We ran r2SCAN+rVV10 on the ligand transfer Cl* + Sn(acac)2 → acac* + SnCl(acac), which hands acac to a top Ni atom (originally bonded to 5 Cl) on NiCl2(10-14) (1.44 nm² cell) (remark: not checked against measurements) and found that its net reaction energy including product desorption, relative to the separated reactants is -0.31 eV.